With r2SCAN+U, we obtain for Ba2MnZrO6 (space group Fm-3m) (at 300 K) a phonon frequency below which 50% of the heat is carried of 66 cm⁻¹ and a phonon frequency below which 90% of the heat is carried of 257 cm⁻¹.
Calculations on chalcopyrite MgGeSb<sub>2</sub> (at 600 K) with r2SCAN+rVV10 yield a phonon frequency below which 50% of the heat is carried of 29 cm⁻¹ and a phonon frequency below which 90% of the heat is carried of 70 cm⁻¹.
Calculations on MgTeO4 (space group Cmmm) (at 600 K) with r²SCAN yield a phonon frequency below which 50% of the heat is carried of 110 cm⁻¹ and a phonon frequency below which 90% of the heat is carried of 343 cm⁻¹.
Calculations on LiBeAs (space group P4/nmm, no. 129) (at 300 K) with r²SCAN yield a phonon frequency below which 50% of the heat is carried of 88 cm⁻¹ and a phonon frequency below which 90% of the heat is carried of 162 cm⁻¹.
Calculations on Cu4O3 (space group I41/amd) (at 600 K) with r²SCAN yield a phonon frequency below which 50% of the heat is carried of 65 cm⁻¹ and a phonon frequency below which 90% of the heat is carried of 204 cm⁻¹.
Calculations on FeIr<sub>3</sub> (space group Pm-3m, no. 221) (at 300 K) with r²SCAN yield a phonon frequency below which 50% of the heat is carried of 78 cm⁻¹ and a phonon frequency below which 90% of the heat is carried of 143 cm⁻¹.
With r²SCAN, we obtain for La<sub>2</sub>ZnTiO<sub>6</sub> (space group P2<sub>1</sub>/c, no. 14) (at 300 K) a phonon frequency below which 50% of the heat is carried of 53 cm⁻¹ and a phonon frequency below which 90% of the heat is carried of 176 cm⁻¹.
With r²SCAN, we obtain for clinoenstatite (MgSiO3) (space group P21/c) (at 300 K) a phonon frequency below which 50% of the heat is carried of 92 cm⁻¹ and a phonon frequency below which 90% of the heat is carried of 278 cm⁻¹.
Calculations on W<sub>3</sub>MoS<sub>8</sub> (space group P-6m2, no. 187) (at 300 K) with r2SCAN+rVV10 yield a phonon frequency below which 50% of the heat is carried of 109 cm⁻¹ and a phonon frequency below which 90% of the heat is carried of 149 cm⁻¹.
Calculations on SrNi<sub>2</sub>TeO<sub>6</sub> (space group R3, no. 146) (at 300 K) with r2SCAN+U yield a phonon frequency below which 50% of the heat is carried of 57 cm⁻¹ and a phonon frequency below which 90% of the heat is carried of 131 cm⁻¹.
With r²SCAN, we obtain for BiMg2IrO8 (space group Cmmm) (at 300 K) a phonon frequency below which 50% of the heat is carried of 66 cm⁻¹ and a phonon frequency below which 90% of the heat is carried of 163 cm⁻¹.
With r²SCAN, we obtain for MgZnS2 (space group Pna21) (at 300 K) a phonon frequency below which 50% of the heat is carried of 46 cm⁻¹ and a phonon frequency below which 90% of the heat is carried of 118 cm⁻¹.
With r2SCAN+rVV10, we obtain for InPSeS<sub>3</sub> (space group P1, no. 1) (at 600 K) a phonon frequency below which 50% of the heat is carried of 34 cm⁻¹ and a phonon frequency below which 90% of the heat is carried of 57 cm⁻¹.
Calculations on FeIn<sub>2</sub>S<sub>4</sub> (space group I-42m, no. 121) (at 300 K) with r2SCAN+rVV10 yield a phonon frequency below which 50% of the heat is carried of 40 cm⁻¹ and a phonon frequency below which 90% of the heat is carried of 75 cm⁻¹.
Calculations on AlSiS (space group R-3m) (at 600 K) with r2SCAN+rVV10 yield a phonon frequency below which 50% of the heat is carried of 100 cm⁻¹ and a phonon frequency below which 90% of the heat is carried of 190 cm⁻¹.
Calculations on InAsO<sub>4</sub> (space group Pnma, no. 62) (at 300 K) with r²SCAN yield a phonon frequency below which 50% of the heat is carried of 51 cm⁻¹ and a phonon frequency below which 90% of the heat is carried of 151 cm⁻¹.